Computed values

[ωB97M-V//r²SCAN+rVV10] 3C-SiC(001)-2x1, H-covered except at the site, reaction SiHCl(g) → SiHCl* (addition to dangling bonds; one Si atom bonds to the bare site) at a bare Si atom, neighbouring Si site occupied by H, cell area 1.52 nm² (remark: not checked against measurements): energy of reaction, from isolated reactants to product = -2.10 eV
[LDA] antipolar orthorhombic (Pbca) ZrO2 with Gd on 12.5% of the cation sites and compensating vacancies on 3.12% of the O sites, clamped to the polar phase's (001) plane at +2% biaxial strain, in its own lowest orientation, one quasi-random Zr28Gd4O62 cell (remark: not checked against measurements; 4f levels left out): calculated energy band gap (counting any defect levels) = 3.62 eV